Calculated properties

An In atom (bonded to 5 O; 3.06 Å from the defect) at interstitial H (charge +1; as a hydroxyl; nearest metals Ga at 2.3 Å, In at 2.5 Å, Ga at 2.7 Å, Ga at 2.8 Å and In at 3.1 Å) in amorphous InGaO_x (In/Ga = 1/2) was studied in LAK on r2SCAN geometries (remark: such values missed their lab check, which had only other elements; a learned potential made the glass), where its ¹¹⁵In NQCC (C_Q) equals 296 MHz.
the loss of H⁺ from the neutral complex [NbOF(OH)2(H2O)2] to give [NbOF(OH)3(H2O)]⁻ in water was studied in ωB97M-V/SMD//B3LYP-D4 with no outer waters and a literature proton hydration energy (remark: this method missed its lab check; the method's mean absolute error on like measurements is 4.1 log units), where its −log K_a at 25 °C equals 4.4 and its ΔG° of reaction at 25 °C equals 25.3 kJ mol⁻¹.
LaPdSb (No. 194) (r2SCAN-relaxed structure) was studied in PBEsol + Boltzmann transport with a constant relaxation time (remark: the same calculation in r2SCAN missed its lab check on Hall coefficients for a constant mean free path; without dispersion, so weakly bound layers or chains may lie too far apart; so anisotropic that a polycrystal's value can lie far from the mean), where its ordinary R_H at 295 K (H ∥ a, low-field limit, negative if electron-like) equals 121 ×10⁻¹⁰ m³/C, its normal Hall coefficient at 295 K in a weak magnetic field parallel to c (negative for n-type conduction) equals 146 ×10⁻¹⁰ m³/C and its ordinary ⟨R_H⟩ (295 K, B → 0, orientation average) equals 129 ×10⁻¹⁰ m³/C.
The etch step (*Si)2(*SiF)Si• + PF5(g) → (*Si)2(*SiF)SiF + PF4(g) (the dangling bond taking F from PF5) on Si(100)-(2×1), with one F on each dimer atom (1.18 nm² cell) was studied in r2SCAN+rVV10 (remark: the path was followed in a higher electronic state), where its change in zero-point energy on adsorption, before reaction equals 0.02 eV.